Computed values

| crystal | space group | case | method | mean atomic volume [Å³/atom] |
|---|---|---|---|---|
| CoFeN$_4$Sr$_4$ | No. 11 | - | DFT-r2SCAN | 19 |
| Ru2VO4F2 | Pmn21 | - | r²SCAN+U | 11 |
| Al$_3$CrO$_6$ | No. 155 | - | r²SCAN+U | 9 |
| GeHfMg$_2$O$_6$ | No. 14 | non-spin-polarized | DFT-r2SCAN | 12 |
| VSbS3 | Pnma | - | r²SCAN+rVV10 | 21 |
| Ba$_3$GaN$_4$Ti | No. 14 | - | DFT-r2SCAN | 20 |
| Ni$_2$Pd$_3$ | No. 166 | - | DFT-r2SCAN | 14 |
| Fe2GeO5 | P2/m | - | DFT-HSE06 | 12 |
| AcCoO$_3$ | No. 221 | - | r²SCAN+U | 12 |
| La$_2$O$_{12}$Re$_4$Sr | No. 25 | - | DFT-HSE06 | 13 |
| BLaNi | No. 62 | - | DFT-r2SCAN | 17 |
| BaBiSbSe$_2$ | No. 8 | - | DFT-r2SCAN | 37 |
| Y3Rh2Ge | Pnma | - | DFT-r2SCAN | 22 |
| PdTe$_4$ | No. 164 | - | r²SCAN+rVV10 | 27 |
| Au$_2$SiTi | No. 63 | - | DFT-r2SCAN | 16 |
| HfNi$_2$O$_5$ | No. 1 | - | r²SCAN+U | 11 |